First-principles data

Calculations on SrAgSb (space group P6₃/mmc, no. 194) with r2SCAN+rVV10 yield a m*_DOS (electrons) of 1.0 m_e, a conduction-band effective DOS at room temperature of 2.5e+19 per cm³, an energy separation to the next conduction band of 0.38 eV, a hole effective mass mh* of 0.15 m_e, a hole density-of-states effective mass of 0.28 m_e and a VB effective density of states at room temperature of 3.8e+18 per cm³.